Simulation summary

According to rev-vdW-DF2//r2SCAN+rVV10, MoCl5 adsorbed on a full inhibitor layer of phenol (bound by phenol → C6H5O* + ½ H2; 5.6 per nm²), less one molecule per cell, on TiN (100), bare (lateral cell area: 1.78 nm²) (remark: not checked against measurements; its electronic state is in doubt; the adsorbed precursor has a lower state, perhaps behind a barrier; the adsorbed precursor is ionized, so this holds only at about one per cell) has an E_ads of the molecule (negative = bound) of -1.65 eV.

According to optB88-vdW//r2SCAN+rVV10, the reaction HfCp2Me2 → Hf(C5H5)Me2* + C5H5* (HfCp2Me2 = bis(cyclopentadienyl)dimethylhafnium) at a full inhibitor layer of acetic acid (bound by AcOH → C2H3O2* + ½ H2; 7.6 per nm²), less one molecule per cell, on bare Ru(0001) surface (lateral cell area: 1.57 nm²) (remark: not checked against measurements; a surface atom is drawn up, over an unknown barrier; from a constrained structure, not a true saddle; its electronic state is in doubt) has a ΔE_TS (vs. separated reactants) of 5.41 eV and an activation barrier relative to the adsorbed state of 6.05 eV.

At the transition-state theory on optB88-vdW//r2SCAN+rVV10 level, the reaction [C6H6O3P]* + Ru(tmm)(CO)3 → [C6H6O3P]Ru(tmm)(CO)2* + CO (Ru(tmm)(CO)3 = tricarbonyl(trimethylenemethane)ruthenium) at a full inhibitor layer of phenylphosphonic acid (bound by PhPO3H2 + OH* → PC6H6O3* + H2O; 3.4 per nm²), less one molecule per cell, on amorphous SiO2 with 4.1 OH per nm² (1.45 nm² cell, gas at 10 Pa) (remark: not checked against measurements; one patch of a glass that a learned potential made; the slab has a lower form; with estimated vibrations) shows a log10 k_des (k_des in s⁻¹) for the gaseous product at 250 °C of 12.6.

According to transition-state theory on rev-vdW-DF2//r2SCAN+rVV10, tetrakis(dimethylamido)hafnium adsorbed on a full inhibitor layer of aniline (bound by aniline → C6H6N* + H*; 1.7 per nm²), less one molecule per cell, on bare amorphous HfO2 surface (lateral cell area: 1.19 nm²) (remark: not checked against measurements; one patch of a glass that a learned potential made; the reference layer relaxed to a lower form; with estimated vibrations) has an Arrhenius E_des for intact molecular desorption at 250 °C of 2.46 eV, a common logarithm of k_des in s⁻¹ for the molecularly adsorbed species leaving intact at 150 °C of -6.3, a common logarithm of k_des in s⁻¹ for the molecularly adsorbed species leaving intact at 250 °C of -0.7 and a common logarithm of k_des in s⁻¹ for the molecularly adsorbed species leaving intact at 350 °C of 3.1.

According to optB88-vdW//r2SCAN+rVV10, the reaction MoO2Br2 → MoO2Br* + Br* at a full inhibitor layer of bis(dimethylamino)dimethylsilane (bound by SiMe2(NMe2)2 → SiC4H12N* + C2H6N*; 1.3 per nm²), less one molecule per cell, on bare W(110) surface (lateral cell area: 1.48 nm²) (remark: not checked against measurements; other bonds change too) has an energy of the adsorbed products relative to the separated reactants of -4.68 eV.

According to transition-state theory on r2SCAN+rVV10, the reaction Al(iBu)3 → Al(iBu)2* + iBu* (Al(iBu)3 = triisobutylaluminium) at a full inhibitor layer of aniline (bound by aniline → C6H6N* + ½ H2; 5.4 per nm²), less one molecule per cell, on bare Cu(111) surface (at a gas pressure of 10 Pa, in a 1.48 nm² simulation cell) (remark: not checked against measurements; a surface atom is drawn up, over an unknown barrier; from a constrained structure, not a true saddle; with estimated vibrations) has a log10 A (s⁻¹), reaction from the adsorbed state, 250 °C of 13.2 and a log10 of the first-order rate constant for reaction of the adsorbed species, in s⁻¹, at 250 °C of -10.4.